Computed values

Q: What does HSE06 on r2SCAN geometries give for an In atom (bonded to 6 O; 3.75 Å from the defect) at an O vacancy (charge +2; the missing O was bonded to 2 In and 1 Ga; nearest metals Ga at 2.0 Å, In at 2.3 Å, In at 2.6 Å, Ga at 2.9 Å and Ga at 3.7 Å) in non-crystalline In-Ga oxide of metal composition In:Ga = 2:1 (remark: such values missed their lab check, which had only other elements; a learned potential made the glass)?
A: The ¹¹⁵In NMR quadrupolar coupling parameter C_Q is -242 MHz.

Q: What does RPBE ΔSCF on r2SCAN+rVV10 geometries give for a C atom (bonded to H, 2 C and Ru; one of 5 alike) of intact adsorbed RuCpEt(CO)2 on clean Cu(111) (at a coverage of 1.14/nm²) (remark: its lab check passed, but had no case like this; a charge-transfer final state, so the main line may lie higher)?
A: The C 1s core-level binding energy relative to EF (calibrated against one experimental peak) is 285.24 eV.

Q: What does PBEsol on r2SCAN geometries give for beryllium diffusion by exchange with a vacancy in tetragonal Ti2CN (#141) (ordered compound, not a random alloy, X_Ti–V_Ti pair (X = migrating atom)) (remark: not checked against measurements; activation energies built on it missed their lab check)?
A: The migration energy for three-dimensional diffusion is 3.57 eV and the peak energy of the highest impurity–vacancy exchange step, measured from the most strongly bound impurity–vacancy pair is 3.57 eV.

Q: What does LAK on r2SCAN geometries give for an O atom (bonded to 4 In; 2.89 Å from the defect) at an O vacancy holding one H (charge +1; as H on metal; the missing O was bonded to 1 In and 2 Zn; nearest metals Zn at 1.9 Å, In at 1.9 Å, Zn at 2.4 Å, In at 3.4 Å and In at 3.5 Å) in non-crystalline In-Zn oxide of metal composition In:Zn = 2:1 (remark: such values missed their lab check; a learned potential made the glass)?
A: The ¹⁷O quadrupole coupling constant (C_Q) is 1.00 MHz.

Q: What does r²SCAN give for an O atom (neighbours Ga at 1.80 Å (which has 3 O), Ga at 1.85 Å (4 O), In at 2.25 Å (5 O); 5.47 Å from the defect) at an O vacancy holding one H (charge 0; as H on metal; the missing O was bonded to 2 In and 2 Ga; nearest metals Ga at 1.7 Å, Ga at 2.3 Å, In at 2.4 Å, In at 2.6 Å and Ga at 3.6 Å) in non-crystalline In-Ga oxide of metal composition In:Ga = 1:2 (remark: a learned potential made the glass; it may ionize in a larger cell; this form is never the stable one in HSE06)?
A: The local s spin magnetization inside the PAW sphere is 0.014 electrons and the spin-up minus spin-down p occupancy of the atom's PAW sphere is 0.082 electrons.

Q: What does r2SCAN+rVV10 give for the reaction Ni* + 2 F* + HCOOH(g) → Ni vacancy + NiF(HCOO)(g) + HF(g) at a top Ni atom (originally bonded to 5 F) on NiF2(110) (1.20 nm² cell) (remark: this method missed its lab check on which materials etch)?
A: The overall reaction energy per atom removed is 5.34 eV.

Task: estimate the r2SCAN+rVV10 result for an N atom (in H8NSi3; bonded to 3 Si) of reacted trisilylamine (split into ClH8NSi3 (with Cl from the slab, with no bond to the surface) and H (on Ge)) on Cl-terminated Si0.5Ge0.5(100)-(2×1) (one Cl per dimer atom) (at a coverage of 0.82/nm²) (remark: one random arrangement of the alloy; other products may be lower).
Answer: N-Si bond length (min) 1.71 angstrom, maximum bond distance r_max(N–Si) 1.75 angstrom and perpendicular height above the outermost heavy atom of the adsorbate-free substrate 3.2 angstrom

Q: What does r2SCAN+rVV10//rev-vdW-DF2 give for Al(CH3)3 adsorbed on Mo(110) precovered with 5.3 I per nm² (1.12 nm² cell) (remark: the same calculation in rev-vdW-DF2 missed its lab check on clean surfaces; an adsorbed state may be short-lived; it binds differently on the clean surface)?
A: The ΔE_ads relative to the clean surface (positive = weaker adsorption) is 1.63 eV.

Task: estimate the r2SCAN+rVV10//rev-vdW-DF2 result for I elimination, SiIOCH(CH2N(CH3)2)(CH3)* → SiOCH(CH2N(CH3)2)(CH3)* + I*, on Ni/Si-terminated NiSi(010) (b < a < c axis convention) (remark: the same calculation in rev-vdW-DF2 missed its lab check).
Answer: activation energy from the adsorbed reactant 0.31 eV

Q: What does HSE06//r2SCAN+rVV10 give for the reaction HF(g) → HF(surface, split or whole) on rearranged form of hydroxylated tetragonal SrTiO3(001), SrO-ended, with OH that bridge two Sr and lattice OH, after adsorbing 0.8 HF per nm² (1.21 nm² cell) (remark: not checked against measurements; a rebuilt layer, which a real surface needn't reach)?
A: The cumulative average reaction energy up to this coverage, starting from zero is -1.53 eV.

Task: estimate the r²SCAN result for a Ga atom (bonded to 4 O; 2.74 Å from the defect) at interstitial H (charge +1; as a hydroxyl; nearest metals In at 2.6 Å, In at 2.6 Å, Ga at 2.6 Å, Ga at 2.7 Å and In at 3.0 Å) in amorphous oxide with a metal composition of In:Ga:Zn = 3:2:1 (remark: such values missed their lab check; a learned potential made the glass).
Answer: gallium-71 quadrupolar coupling C_Q 8.8 MHz and ηQ 0.49

Task: estimate the RPBE//r2SCAN+rVV10 result for the ligand transfer F* + Ga(NMe2)3 → NMe2* + GaF(NMe2)2, which hands NMe2 to a top Si atom (originally bonded to 3 O and 1 F) on amorphous SiO2 (4.1 F nm⁻²) (simulation cell with a 1.45 nm² cross-section parallel to the surface) (remark: not checked against measurements; one patch of a glass that a learned potential made; other bonds change too; the surface is metastable, as it has a lower form).
Answer: ΔE (separated reactants → separated products) -0.01 eV, energy of the adsorbed products relative to the separated reactants, before desorption 0.32 eV and energy to desorb the gaseous product -0.33 eV

Q: What does r2SCAN molecular dynamics give for the recoil ejection of GeH from the surface of dimerized Ge(100) (2×1) with a single H chemisorbed on every dimer atom (recoil: 8.04 eV to whole GeH, direction: outward normal, Ge-Ge bonds to surface: 3, depth of group's Ge below highest atom: 1.45 Å, cell: 1.28 nm², temperature: 0 K, one trajectory)?
A: The max atomic displacement (slab atoms, at the time of GeH escape) is 1.60 angstrom.

Q: What does harmonic transition-state theory on optB88-vdW//rev-vdW-DF2 give for the reaction Ru(Me-amd)2(CO)2* → Ru(Me-amd)(CO)2* + Me-amd* on Al-terminated RuAl(100) precovered with 1.9 Me-amd per nm² (1.61 nm² cell, Me-amd: N,N'-dimethylacetamidinate) (remark: the same calculation in rev-vdW-DF2 missed its lab check on clean surfaces' barriers; DFT didn't follow the whole path; may be too fast, as any rise to the separated fragments isn't counted)?
A: The log10 of the forward rate constant in s⁻¹ at 200 °C is 6.0, the log10 of the forward rate constant in s⁻¹ at 300 °C is 7.2 and the log10 of the forward rate constant in s⁻¹ at 400 °C is 8.0.

Task: estimate the RPBE on rescaled rev-vdW-DF2 geometries result for As in place of one Si atom 5.6 Å below the Si-terminated ZrSi2(021) surface (axes c < a < b) (remark: the same calculation in rev-vdW-DF2 missed its lab check on pure metals).
Answer: ΔE_sub (As from AsH3(g) − 3/2 H2(g), Si to Si(s)) -0.21 eV

Q: What does one-shot HSE06 on r2SCAN+rVV10 orbitals and geometries give for a free-standing (110)-cut membrane of rutile-structured GeO2 (P42/mnm) comprising 4 cationic layers ((2×1) cell, 2 HF(ads)/36 Å² on each side) (remark: this method missed its lab check; sensitive to the arrangement of H; the k-mesh can miss a band edge)?
A: The ionisation energy I from bulk Ev (mean of top and bottom faces) is 9.05 eV.